First-principles data

AlBiS3 (space group Ama2) by r2SCAN+rVV10 → maximum eigenvalue of the hole effective-mass tensor 3.02 m₀, splitting between the top two valence bands at the VBM 0.41 eV, minimum energy separation to the next conduction band for states near the CBM 0.50 eV, minimum energy spacing between the highest and second-highest valence bands near the band edge 0.25 eV, splitting between the spin-up and spin-down conduction band minima 0.00 eV, energy separation between the VBM and the opposite-spin valence band edge 0.00 eV